Simulation summary

We ran r2SCAN+U on GeO2 (I4/m, tetragonal) (non-spin-polarized) and found that its formation energy per atom is -1.85 eV atom⁻¹. Experiment gives GeO2 (phase not stated) a formation enthalpy of -580 kJ/mol, or -2 eV/atom (298 K).
We ran r2SCAN+rVV10 on a (11-23)-oriented surface of Cu3Se4 (R-3m, rhombohedral) and found that its surface energy per unit area is 0.50 J m⁻².
When half-Heusler LuPtSb is calculated with r2SCAN+rVV10, the net spin moment is 0.00 μB per atom.
When a (110)-oriented surface of LiAgTe (F-43m, cubic) is calculated with r2SCAN+rVV10, the surface energy per unit area is 0.41 J m⁻².